Simulation summary

formula & symmetry & theory & remark & electrical resistivity due to phonon scattering at 373 K, current along a [uOhm cm] & phonon-limited electrical resistivity along c at 373 K [uOhm cm] & directionally averaged electron-phonon resistivity at 373 K [uOhm cm] \\
\hline
MgPd5P & P4/mmm & RPBE + Boltzmann transport & the same calculation in r2SCAN missed its lab check & 18.1 & 12.7 & 15.8 \\